Simulation summary

| Crystal | Case | Theory | Remark | O 1s XPS peak position on a binding-energy scale zeroed at the adsorbate-free surface's vacuum level and calibrated with one measured line [eV] | O 1s core-level shift with respect to the substrate line [eV] |
|---|---|---|---|---|---|
| silanol-terminated SiO2 (α-cristobalite, (101) face) with 4.9 single ≡Si–OH sites per nm² | surface O atom (bonded to Si, and to Hf of the adsorbate; 0.3 Å below the adsorbate-free surface's top heavy atom) beside the adsorbed product of the step O-HfCl3* + NH3 → O-HfCl2(NH2)* + HCl (earlier: HfCl4 binds at O-H and loses Cl as HCl), adsorbed at an areal density of 0.61/nm² | HSE06 ΔSCF on r²SCAN+rVV10 geometries | its lab check passed, but had no case like this; the product may have lower forms | 537.15 | -0.80 |